1. hexagonal Hf2Se (No. 194), (10-10) facet: r2SCAN+rVV10 surface formation energy 1.86 J/m²
2. tetragonal TlAl2PS2 (No. 115), (001) facet: r2SCAN+rVV10 E_vac − E_VBM (semilocal DFT) 4.27 eV, electron affinity E_ea calculated with a semilocal XC functional 2.37 eV
3. cubic Ca6GaAsO2 (No. 225): DFT (r2SCAN) V/N 21.0 Å^3/atom
4. lithium-doped SnS with a dopant concentration of 10^18.82 cm⁻³, grown at 350 °C and anion share 1: r2SCAN (remark: an upper limit) log10 of the compensating charge concentration in cm⁻³ 12